{"compound": "YSbO3", "space_group": "R3m", "method": "DFT-LDA", "K0 [GPa]": 78}
{"compound": "SiC3", "space_group": "P31m", "method": "r2SCAN meta-GGA", "K0 [GPa]": 295}